According to DFT (PBEsol), KLiZnO2 (C2/m) (+1.2% uniaxial strain along [001]) has a cell volume per atom of 13 Å³/atom.